DFT results

cesium silver indium chloride double perovskite (Fm-3m), neutral vacancy on the Cs sublattice, 30-atom cell, from the pure elements; vdW-DF (remark: doubtful: it includes the strain energy of another functional's geometry); defect formation enthalpy ΔHf: 5.6 eV
InSc4N5 (C2/m), neutral vacancy on the N sublattice (next to 2 In and 4 Sc), 30-atom cell, from the pure elements; DFT (PBE); defect formation enthalpy ΔHf: 2.1 eV
GaInZn2Sc2O8 (Cm), neutral vacancy on the Sc sublattice (site 1 of 2), 28-atom cell, from the pure elements; PET-OMat-S+D3(BJ) (machine-learned potential); defect formation enthalpy ΔHf: 12.0 eV
Ga5InPAs5 (P3m1), neutral interstitial Cu atom, 36-atom cell, from the pure elements; PET-OMat-S (machine-learned potential); defect formation enthalpy ΔHf: 1.3 eV
Cd3S2Se (P3m1), neutral native Cd interstitial, 36-atom cell, from the pure elements; DFT (r2SCAN) (remark: doubtful: it includes the strain energy of another functional's geometry); defect formation enthalpy ΔHf: 1.9 eV
Sc2Ta2GaAs (F222), neutral Sc-on-Ga antisite, 36-atom cell, from the pure elements; SevenNet-l3i5 (machine-learned potential); defect formation enthalpy ΔHf: 2.3 eV
AlGa7Au4 (Amm2), neutral vacancy on the Au sublattice (next to 2 Al and 6 Ga), 24-atom cell, from the pure elements; DFT (PBEsol); defect formation enthalpy ΔHf: 1.8 eV
zinc-blende SiGe (F-43m), neutral interstitial H atom, 54-atom cell, Ge-rich; DFT (PBE); defect formation enthalpy ΔHf: 1.5 eV